Computed values

monoclinic Br6Pb6S2Se (#12) / LDA (remark: doubtful: it includes the strain energy of another functional's geometry) / enthalpy of mixing ΔH_mix from the R-3m end members Pb2SeBr2 and Pb2SBr2: 1.480 meV per atom
monoclinic Co2GaY2 (#15) / r²SCAN / mean atomic volume: 18 Å³ per atom
Ge5S4Se8Sn, two-dimensional crystal / WC / ionisation energy: 5.7 eV
trigonal Ga3InN8Sc4 (#156), neutral missing Ga atom (v_Ga) (site 2 of 3), cell size N_atoms = 48 / BEEF-vdW / total magnetic moment per cell: 3 Bohr magnetons / largest local magnetic moment (spin contribution): 0.444 Bohr magnetons
tetragonal AgAlGeSe4 (#82), As incorporated on the Se sublattice (As_Se), 1 out of 20 / PBEsol / total magnetic moment per cell: 1 Bohr magnetons / largest local magnetic moment (spin contribution): 0.278 Bohr magnetons
TiCuAl6 (P4/mmm), Mg substituting for Ti, 1 in 4 / PBEsol / average DOS within approximately ±0.4 eV of the Fermi level: 0.454 states/eV per atom
monoclinic Al7Ni5Pt2 (#10) / TPSS / average DOS within approximately ±0.4 eV of the Fermi level: 0.397 states/eV per atom
rhombohedral CHf3N4Zr2 (#160), neutral missing N atom (v_N) (site 2 of 4), 30-atom cell, μ_i = μ_i(pure element) / PBEsol / formation enthalpy: 3.3 eV
monoclinic AgAl3Ga4 (#12), (010)-oriented surface, 4.3 Å slab / HSE12s / work function Φ: 4.4 eV
monoclinic Mo4TaTi2W2 (#12) / r²SCAN / formation energy per atom: -0.1 eV atom⁻¹
tetragonal Al3Fe2 (#139) / r²SCAN / formation energy per atom: -0.2 eV atom⁻¹
trigonal AsSn4Te7 (#164), S incorporated on the Te sublattice (S_Te) (site 4 of 4), 1 out of 21 / r2SCAN+rVV10 / length of lattice vector a: 4.199 angstrom / c lattice constant: 24.15 angstrom / average distance from the dopant site to its 6 nearest neighbors: 2.995 angstrom / atomic volume change ΔΩ/Ω_0: -1.007 %
Zr3CoGe2 (Pnma), (001) surface, 10.4 Å film / LDA / average DOS within approximately ±0.2 eV of the Fermi level: 0.861 states/eV per atom
YZrZn (Cmcm), neutral Zn vacancy, 36-atom cell / r²SCAN / mean radial shift ⟨Δr⟩ of the defect's first neighbours (negative if inward): 0.001 angstrom / largest displacement of a host atom: 0.148 angstrom
orthorhombic GaMg6Zn (#69), Sn incorporated on the Mg sublattice (Sn_Mg) (next to 2 Ga, 8 Mg and 2 Zn), 1 out of 24 / optB88-vdW (remark: doubtful: it includes the strain energy of another functional's geometry) / substitutional energy: -0.1 eV
monoclinic Pt3S3Se5Sn (#6), neutral missing Pt atom (v_Pt) (next to 1 S and 5 Se), 24-atom cell, μ_i = μ_i(pure element) / r2SCAN+D3(BJ) / formation enthalpy: 3.7 eV
Ir6Mg5Ti, slab model of the (001) surface, slab thickness ca. 13 Å, Miller indices {110} referred to the underlying cubic lattice / PBEsol / work function Φ: 4.2 eV
orthorhombic CaPtSb (#62) / BEEF-vdW / average DOS within approximately ±0.4 eV of the Fermi level: 0.419 states/eV per atom
tetragonal ZnO (zinc(II) oxide) (#108), Ni incorporated on the Zn sublattice (Ni_Zn), 1 out of 16 / AM05+U / total magnetic moment per cell: 2.001 Bohr magnetons / largest local magnetic moment (spin contribution): 1.790 Bohr magnetons
tetragonal Au2BaGaSi (#129), (100)-oriented surface, 6.8 Å slab / r²SCAN / average DOS within approximately ±0.2 eV of the Fermi level: 0.596 states/eV per atom
SrCuInSeS2 (Cmc21) / PBEsol / hole conductivity effective mass (directional harmonic mean): 0.542 m₀ / enthalpy of mixing ΔH_mix from the Cmcm end members SrCuInS3 and SrCuInSe3: -4.69 meV per atom
orthorhombic NY3Zn (#63), (100)-oriented surface, 3.5 Å slab / PBEsol / average DOS within approximately ±0.4 eV of the Fermi level: 0.933 states/eV per atom
Hf4S3Se4Te (Pm), neutral Se-on-S antisite (site 3 of 3), 24-atom cell, from the pure elements / PBEsol (remark: doubtful: it includes the strain energy of another functional's geometry) / formation enthalpy: 0.5 eV
tetragonal Co2DySi2 (#139), (100)-oriented surface, 3.8 Å slab / r²SCAN (remark: doubtful: the cell isn't fully relaxed) / surface energy σ: 2.2 J/m²
rhombohedral F6FrRh (#148) / r²SCAN / mean atomic volume: 18 Å³ per atom
orthorhombic Ag2Se2SiTe2Zn (#42) / PBEsol / calculated electronic band gap: 0.0 eV
hexagonal Co3Ir3MoW (#187), neutral missing Ir atom (v_Ir), 24-atom cell, μ_i = μ_i(pure element) / PBEsol / formation enthalpy: 3.0 eV
tetragonal InMg2PtSr (#107), (100)-oriented surface, 13.1 Å slab / SOGGA / average DOS within approximately ±0.2 eV of the Fermi level: 0.559 states/eV per atom
cubic Mg4N4V (#215) / PET-OMat-S (machine-learned potential) / polycrystalline shear modulus in the Voigt-Reuss-Hill approximation: 75.89 GPa / Young's modulus (Voigt–Reuss–Hill average): 189.7 GPa / C11: 239.0 GPa / C12: 69.85 GPa / C44: 70.60 GPa / Poisson's ratio (Hill): 0.250
trigonal PdTe2 (palladium ditelluride) (#164), In incorporated on the Pd sublattice (In_Pd), 1 out of 9 / r²SCAN / length of lattice vector a: 4.101 angstrom / c lattice constant: 5.306 angstrom / average distance from the dopant site to its 6 nearest neighbors: 2.899 angstrom / atomic volume change ΔΩ/Ω_0: 3.187 %
CoAsO4 (C2/m), sheet, 2 layers / TASK / ionisation energy: 7.6 eV
Cs2AgCuCl6 (I4/mmm) / PBEsol / reflectivity at 589 nm: 12.75 % / n(589 nm): 1.099 / optical constant k at λ = 589 nm: 0.795 / n(193 nm): 2.155 / optical constant k at λ = 193 nm: 0.398